Simulation summary

Calculations on gaseous SnHMe3 (name: hydridotrimethyltin) with G0W0@ωB97X-D3(BJ)//ωB97X-D3(BJ) yield a BE of occupied level 1 (levels counted from the highest, degeneracies grouped) of 10.2 eV. Calculations on gaseous V(NtBu)Cl3 (name: (tert-butylimido)trichlorovanadium) with G0W0@ωB97X-D3(BJ)//ωB97X-D3(BJ) (remark: not checked against measurements) yield a BE of occupied level 1 (levels counted from the highest, degeneracies grouped) of 10.5 eV, a BE of occupied level 2 (levels counted from the highest, degeneracies grouped) of 11.2 eV, a BE of occupied level 3 (levels counted from the highest, degeneracies grouped) of 12.0 eV, a BE of occupied level 4 (levels counted from the highest, degeneracies grouped) of 12.1 eV, a BE of occupied level 5 (levels counted from the highest, degeneracies grouped) of 12.5 eV and a BE of occupied level 6 (levels counted from the highest, degeneracies grouped) of 12.9 eV. With G0W0@ωB97X-D3(BJ)//ωB97X-D3(BJ), we obtain for gaseous Mg(NH2)(OiPr) (name: amido(isopropoxo)magnesium) a BE of occupied level 1 (levels counted from the highest, degeneracies grouped) of 9.0 eV. With G0W0@ωB97X-D3(BJ)//ωB97X-D3(BJ), we obtain for gaseous GeF(hmds) (name: (bis(trimethylsilyl)amido)fluorogermanium) a BE of occupied level 1 (levels counted from the highest, degeneracies grouped) of 9.6 eV, a BE of occupied level 2 (levels counted from the highest, degeneracies grouped) of 9.6 eV, a BE of occupied level 3 (levels counted from the highest, degeneracies grouped) of 10.7 eV, a BE of occupied level 4 (levels counted from the highest, degeneracies grouped) of 11.0 eV, a BE of occupied level 5 (levels counted from the highest, degeneracies grouped) of 11.7 eV and a BE of occupied level 6 (levels counted from the highest, degeneracies grouped) of 11.9 eV. With G0W0@ωB97X-D3(BJ)//ωB97X-D3(BJ), we obtain for gaseous TaClBr4 (name: tetrabromochlorotantalum) (remark: not checked against measurements) a BE of occupied level 1 (levels counted from the highest, degeneracies grouped) of 10.3 eV, a BE of occupied level 2 (levels counted from the highest, degeneracies grouped) of 10.8 eV, a BE of occupied level 3 (levels counted from the highest, degeneracies grouped) of 11.1 eV, a BE of occupied level 4 (levels counted from the highest, degeneracies grouped) of 11.2 eV, a BE of occupied level 5 (levels counted from the highest, degeneracies grouped) of 12.2 eV and a BE of occupied level 6 (levels counted from the highest, degeneracies grouped) of 12.5 eV. With G0W0@ωB97X-D3(BJ)//ωB97X-D3(BJ), we obtain for gaseous Ru(PH3) (name: (phosphine)ruthenium) (remark: not checked against measurements; a species has a lower, rearranged form) a BE of occupied level 1 (levels counted from the highest, degeneracies grouped) of 5.8 eV, a BE of occupied level 2 (levels counted from the highest, degeneracies grouped) of 7.0 eV, a BE of occupied level 3 (levels counted from the highest, degeneracies grouped) of 7.2 eV, a BE of occupied level 4 (levels counted from the highest, degeneracies grouped) of 8.2 eV, a BE of occupied level 5 (levels counted from the highest, degeneracies grouped) of 8.9 eV and a BE of occupied level 6 (levels counted from the highest, degeneracies grouped) of 11.3 eV. With G0W0@ωB97X-D3(BJ)//ωB97X-D3(BJ), we obtain for gaseous SnH3(NH2) (name: amidotrihydridotin) a BE of occupied level 1 (levels counted from the highest, degeneracies grouped) of 9.8 eV. Calculations on gaseous MgCl(NiPr2) (name: chloro(diisopropylamido)magnesium) with G0W0@ωB97X-D3(BJ)//ωB97X-D3(BJ) yield a BE of occupied level 1 (levels counted from the highest, degeneracies grouped) of 7.8 eV.